DFT results

| compound | system | method | normal traction at 0% strain [GPa] | normal traction at 3% strain [GPa] | normal traction at 6% strain [GPa] | normal traction at 9% strain [GPa] | normal traction at 12% strain [GPa] | normal traction at 15% strain [GPa] |
|---|---|---|---|---|---|---|---|---|
| Ti substituting for Cu at the Σ5 (310)[001] symmetric tilt grain boundary in fcc Cu | one Ti atom per 0.20 nm² of boundary, pulled along its normal at 0 K with the lateral lattice held, 40-site bicrystal 3.6 Å across at its narrowest with boundaries 12 Å apart, strain counted from the clean bicrystal's length, tension positive | r²SCAN | -1.3 | 4.2 | 9.0 | 13.1 | 16.3 | 18.6 |